Computed values

vacancy-ordered double perovskite Cs2TeCl6 / LDA / theoretical smallest direct gap: 2.743 eV
ordered In0.5Al0.5Sb (No. 216) / r²SCAN+D3(BJ) / theoretical smallest direct gap: 0.972 eV
ordered Hg0.5Zn0.5S0.5Se0.5 (No. 160), +2% [0001] uniaxial strain / HSE06@PBE / theoretical smallest direct gap: 1.138 eV
tetragonal TiPbO3 (No. 99), (110) in-plane biaxial strain of -1.2% / HSE06 / theoretical smallest direct gap: 3.894 eV
CdLi6Cl8 (No. 225) / PBE0 / theoretical smallest direct gap: 6.499 eV
Ruddlesden-Popper HfSr2O4 / MS2 / theoretical smallest direct gap: 4.062 eV
TiGeO4 (No. 65), lattice parameters set to SnGeO4 values / HSE03 / theoretical smallest direct gap: 2.109 eV
BiSbS3 (No. 160) / r²SCAN+D3(BJ) / theoretical smallest direct gap: 0.573 eV